compound  space group  functional  result  observed
Ag₄BaTe₃  Cmcm, no. 63  DFT-HSE06  theoretical least direct gap 0.59 eV  -
GeO₈Zr₃  I4̄2m, no. 121  DFT-HSE06  theoretical least direct gap 5.97 eV; theoretical band gap with spin-orbit coupling 5.77 eV; density 6.03 g/cm³; energy above competing phases 6 meV/atom  -
AlCdCuS₃  Cm, no. 8  DFT-HSE06  theoretical least direct gap 1.94 eV; theoretical band gap with spin-orbit coupling 1.92 eV; density 3.99 g/cm³; energy above competing phases 30 meV/atom  -
Ag₂F₆Rb₃  C2/c, no. 15  DFT-HSE06  theoretical least direct gap 2.50 eV  -
Bi2GeO5  Cmc21  DFT-HSE06  theoretical least direct gap 3.84 eV  Bi2GeO5 (orthorhombic, Cmc21): optical gap 3.35 eV (powder, nanostructure, from absorption edge near 370 nm, nanosheet microflowers, UV-vis diffuse reflectance)
CuAu-type As₂GaIn  -  DFT-HSE06  theoretical least direct gap 0.71 eV  Ga0.5In0.5As (alloy, F-43m): band gap 0.72 eV (polycrystal, 300 K, direct, n = 5e16 to 2.5e18 cm-3, photoconductivity)
Ba₃GeO₄  Pmn2₁, no. 31  DFT-HSE06  theoretical least direct gap 3.50 eV; theoretical band gap with spin-orbit coupling 3.49 eV; density 5.55 g/cm³; energy above competing phases 128 meV/atom  -
Sc2GeO5  P21/c  DFT-HSE06  theoretical least direct gap 5.88 eV; theoretical band gap with spin-orbit coupling 5.84 eV  -
half-Heusler LiMgSb  F4̄3m, no. 216  DFT-r2SCAN  theoretical least direct gap 2.42 eV  -
CdMg₂S₂Se  Cmc2₁, no. 36  DFT-HSE06  theoretical least direct gap 3.39 eV; theoretical band gap with spin-orbit coupling 3.32 eV  -
BrI₂La  Cmc2₁, no. 36  HSE06+D3  theoretical least direct gap 2.97 eV; density 5.71 g/cm³; energy above competing phases 20 meV/atom  -
AgI₄Rb₅  I4/mmm, no. 139  DFT-HSE06  theoretical least direct gap 2.25 eV  -